Simulation summary

## bare W(110), reaction SiH3(NiPr2) → SiH2(NiPr2)* + H* (SiH3(NiPr2) = (diisopropylamino)silane) at a full inhibitor layer of aniline (bound by aniline → C6H6N* + ½ H2; 2.0 per nm²), less one molecule per cell,, 1.48 nm² cell
r²SCAN+rVV10 results
remark: other bonds change too
Bader charge of the reacting W atom at the transition state: 0.15 e
Bader charge of the reacting Si atom at the transition state: 1.19 e
Bader charge of the reacting H atom at the transition state: -0.45 e